With r2SCAN, we obtain for a Sc-on-Ni substitution in NiTa2O6 (P42/mnm) (sublattice concentration 1/4) a net magnetic moment of the simulation cell (spin only) of 5 μB and a largest local spin magnetic moment μ_spin of 1.534 μB. With SevenNet-l3i5 (machine-learned potential), we obtain for a (10-10)-oriented surface of WB4 (P63/mmc) (10.2 Å slab) a surface energy of 2.01 J m-2. Calculations on a (001) film of Au3Ga2Al (approximately 10 Å in thickness, {001}-oriented in the parent tetragonal frame, copper in place of the outermost gold) with HSE12 yield an electronic density of states near the Fermi level (within about 0.2 eV) of 0.157 states/eV per atom. With r2SCAN, we obtain for a (010)-oriented surface of FePt3Ni4 (Immm) (7.5 Å slab) a mean NN distance of 2.526 Å, a distance between the top and bottom atomic planes of the slab of 5.743 Å and a smallest interatomic separation of 2.472 Å. With HSE06, we obtain for the (11-20) surface of MgCdZn2Te4 (R3m) (6.6 Å film) a calculated energy band gap of 2.59 eV. Calculations on TaCo (P63/mmc) with PET-OMat-S (machine-learned potential) yield a ΔEf of -0.22 eV per atom. With HSE06, we obtain for the (010) surface of La6GeSe5 (C2/m) (12.8 Å film) a WF of 2.36 eV. With BEEF-vdW, we obtain for a (100)-oriented surface of Ru2CuO6 (P42/mnm) (9.0 Å slab) (remark: doubtful: it includes the strain energy of another functional's geometry) a surface energy of 0.97 J m-2. With PBEsol, we obtain for GeSi5 (R32) a ΔEf of 0.02 eV per atom. With PBEsol+DMFT, we obtain for a sheet of NiPSe3 (C2/m) (1L) (remark: not the ground state) a maximum PM-phase persistent d-shell moment of 1.780 μB and a highest instantaneous on-site magnetic moment of the d electrons of 1.853 μB. With PBEsol, we obtain for MgScCu2 (P63/mmc) a ΔEf of -0.18 eV per atom. Calculations on Al3BN2P2 (P3m1) with PBEsol (remark: without LO-TO splitting) yield a highest Γ-point phonon frequency of 867 cm-1. Calculations on a neutral missing Cu atom in CuCr2O4 (Fd-3m) (simulation box of 28 atoms) with r2SCAN yield an average outward displacement of the defect's nearest neighbors of 0.081 Å and a displacement d_max of the most displaced host atom of 0.082 Å. With PBEsol, we obtain for an Ir-on-Pt substitution in BaPt2Zn4 (P42/mnm) (sublattice concentration 1/8) an electronic density of states near the Fermi level (within about 0.4 eV) of 0.307 states/eV per atom. With PBEsol, we obtain for a (11-20) film of CaLa2P (about 8 Å thick (on the ordered crystal's own axes), with Mg for the outermost Ca) a mean NN distance of 2.910 Å, a thickness t measured between outermost atomic centres of 6.095 Å and a nearest-neighbor distance between a substituted site and the rest of the film of 3.288 Å. Calculations on a Co-on-Ni substitution in MgNi2P2 (I4/mmm) (sublattice concentration 1/10) with MS-PBEl (remark: doubtful: it includes the strain energy of another functional's geometry) yield a substitution energy of 0.04 eV. Calculations on a Bi-on-Hf substitution in β-HfMo2O8 (sublattice concentration 1/4) with r2SCAN+rVV10 (remark: doubtful: it includes the strain energy of another functional's geometry) yield a substitution energy of 8.89 eV. Calculations on a neutral Al-on-Ni antisite in Co2NiAgAl4 (Cmmm) (32-atom cell, from the pure elements) with r2SCAN yield a ΔEf of 1.85 eV. Calculations on a C-on-N substitution (next to 3 Nb and 3 Zr) in ordered ZrTa0.5Nb1.5N3 (Pm) (sublattice concentration 1/12) with PBEsol (remark: doubtful: it relaxed to a cell whose proportions differ from the given one's by over 8%) yield an electronic density of states near the Fermi level (within about 0.4 eV) of 0.339 states/eV per atom. With PBEsol, we obtain for the (110) surface of RuCuZn2 (Fm-3m) (8.3 Å film) (remark: doubtful: the average over energy may be far from the value at the Fermi level itself, and can even change the other way) an electronic density of states near the Fermi level (within about 0.2 eV) of 0.527 states/eV per atom. Calculations on Bi substituting for Sn (next to 1 Ge and 3 Sn) in Sn5Ge2Si5 (Pm) (1 in 10) with r2SCAN+SOC (remark: doubtful: it includes the strain energy of another functional's geometry) yield a substitution energy of 0.84 eV. Calculations on a (010)-oriented surface of La6SbTe3S2 (C2/m) (19.6 Å slab) with r2SCAN yield a surface energy of 0.89 J m-2. Calculations on a Zn-on-Tl substitution in Tl2ReCl6 (Fm-3m) (sublattice concentration 1/8) with LDA (remark: not the ground state; doubtful: it includes the strain energy of another functional's geometry) yield a substitution energy of 2.50 eV. With SevenNet-l3i5 (machine-learned potential), we obtain for a neutral Zn vacancy (2-fold site) in Zn3In2Ge3N8 (Cmm2) (32-atom cell, from the pure elements) (remark: doubtful: the cell, or its vacuum, may be too small for this result) a ΔEf of 1.50 eV. With rMS-RPBEl, we obtain for Sr4InAu3N4 (I4mm) (remark: doubtful: it includes the strain energy of another functional's geometry) an energy of mixing ΔE_mix (reference states: SrInN and SrAuN, both in space group P4/nmm) of -16.10 meV/atom. Calculations on a (100)-oriented surface of ordered Hg0.4Zn0.6S0.8Se0.2 (I-4m2) (7.9 Å slab) with HSE06 yield a calculated energy band gap of 2.16 eV. Calculations on the (100) surface of Cs2SnHg2Te4 (C2/m) (8.1 Å film) with PBEsol yield a surface energy of 0.20 J m-2. With mBEEF, we obtain for a neutral Sr interstitial in SrRuAlO6 (P312) (27-atom cell, from the pure elements) (remark: doubtful: it includes the strain energy of another functional's geometry) a ΔEf of -4.91 eV. Calculations on Mg4ZnCdO6 (Pm) with PBEsol yield an aggregate shear-wave velocity VS of 4.233 km s⁻¹ and a Debye characteristic temperature from elastic data of 648.1 K. With PBEsol, we obtain for a (100)-oriented surface of ordered Ba0.5Sr0.5ZrO3 (I-42m) (5.8 Å slab) an ionization energy of 5.12 eV. Calculations on a neutral missing Bi atom in LaTl2BiSe4 (P2/m) (simulation box of 32 atoms) with PBEsol (remark: doubtful: the moment doesn't fit the electron count, so bands are partly filled on this k-mesh) yield a net magnetic moment of the simulation cell (spin only) of 0.568 μB and a largest local spin magnetic moment μ_spin of 0.059 μB. Calculations on a B-on-C substitution (site 3 of 5) in W2TiSi2C5 (R3m) (sublattice concentration 1/20) with PBEsol yield an electronic density of states near the Fermi level (within about 0.4 eV) of 0.396 states/eV per atom.